DFT results

ScIrO4 (space group I41md) by r²SCAN -> magnetic moment 0.00 μB/atom
SrZnTe2 (space group P-421m) by r²SCAN -> magnetic moment 0.00 μB/atom
MnFe6In4TiO18 (space group P21212) by r2SCAN+U -> magnetic moment 0.00 μB/atom
NbLaF$_7$ (space group C2/m) by r2SCAN+rVV10 -> magnetic moment 0.00 μB/atom